## Cu3Si(100) (space group I4/mmm), 5.4 Å film
PET-MAD-S 1.6 (machine-learned potential) results
surface energy: 1.55 J m-2

## TiGe2O6(001) (space group C2), 17.6 Å film
optB88-vdW results
remark: doubtful: it includes the strain energy of another functional's geometry
surface energy: 0.59 J m-2

## W3TaTi2(11-20) (space group P3m1), 6.7 Å film
EAM (force field) results
surface energy: 1.98 J m-2

## fcc Ni(311), 9.5 Å film
DFT-PBE results
surface energy: 2.27 J m-2
experiment: Ni (Fm-3m): mean surface energy = 2.28 J/m² (solid-vapor surface)

## FeB-type TiSi(001), 9.9 Å film
SevenNet-l3i5 (machine-learned potential) results
surface energy: 2.36 J m-2

## AlCoRhTi(110) (space group P4mm), 6.4 Å film
DFT-PBE results
remark: doubtful: it includes the strain energy of another functional's geometry
surface energy: 1.72 J m-2

## CaBrCl(110) (space group P2/m), 7.1 Å film
PET-OMAD-S+D3(BJ) (machine-learned potential) results
surface energy: 0.41 J m-2

## Cd3F2Br4(100) (space group I4/mmm), 4.0 Å film
DFT (LDA) results
surface energy: 0.33 J m-2